Simulation summary

SevenNet-l3i5 (machine-learned potential) gives Al₄Cr [I4/m, no. 87] (remark: doubtful: it relaxed to a cell whose proportions differ from the given one's by over 8%) a bulk modulus of 115 GPa. PBEsol predicts that BiAgPd₄Ni₂ [P4/mmm, no. 123] has a bulk modulus of 167 GPa. r²SCAN predicts that MgCa₄Te₄S [Immm, no. 71] has a bulk modulus of 44 GPa. PET-OMat-S (machine-learned potential) predicts that Pt₆CoFeMn₈ [Fmmm, no. 69] (remark: not the ground state) has a bulk modulus of 109 GPa. SevenNet-l3i5 (machine-learned potential) gives CdLiCsO₂ [C2/m, no. 12] a bulk modulus of 39 GPa. PET-OMAD-S (machine-learned potential) gives Pt₂RuSc₃ [P4/mmm, no. 123] a bulk modulus of 141 GPa. SevenNet-l3i5+D3(BJ) (machine-learned potential) predicts that Cd₂Cu₄Si₂Te₃S₅ [Pm, no. 6] has a bulk modulus of 64 GPa. PBEsol predicts that CuAuInAlTe4 [I-4] has a bulk modulus of 54 GPa. PBEsol predicts that Ni₃Co₃Cr₂ [Fmmm, no. 69] (remark: doubtful) has a bulk modulus of 231 GPa. rVV10 gives ScSbSe₂S [Pm, no. 6] a bulk modulus of 35 GPa. MACE-MPA-0 (machine-learned potential) predicts that NiPt₂Co₂Fe₅ [P4mm, no. 99] has a bulk modulus of 194 GPa. PBEsol predicts that Na2ThF6 [P-31m] has a bulk modulus of 39 GPa. SevenNet-l3i5 (machine-learned potential) predicts that Ba₄GeTeBr₂ [P2/m, no. 10] has a bulk modulus of 23 GPa. rVV10 gives Cu2VS4 [P-42m] a bulk modulus of 29 GPa. PBEsol gives Al₃InAs₂Sb₂ [R3m, no. 160] a bulk modulus of 58 GPa. rVV10 gives Sr2SnI6 [C2/m] a bulk modulus of 15 GPa. MACE-MPA-0 (machine-learned potential) predicts that In2SnGeO7 [Cm] has a bulk modulus of 98 GPa. MACE-MPA-0 (machine-learned potential) gives LiZnCdGaSe4 [I-4] a bulk modulus of 40 GPa. PET-OMAD-S (machine-learned potential) predicts that Pb₃CdSSeTe₂ [Fmmm, no. 69] has a bulk modulus of 37 GPa. GFN1-xTB (tight binding) predicts that GeC [P42/mnm] has a bulk modulus of 152 GPa. MACE-MPA-0 (machine-learned potential) gives CuScMg₂ [P4mm, no. 99] a bulk modulus of 48 GPa. rigid-ion Morse (force field) gives TiSnGe2O8 [Immm] a bulk modulus of 249 GPa. MACE-MPA-0 (machine-learned potential) gives Sr3BiO6 [R-3] a bulk modulus of 68 GPa. PET-OMAD-S (machine-learned potential) predicts that Pd₂Pt₃Ba₈ [C2/m, no. 12] has a bulk modulus of 26 GPa.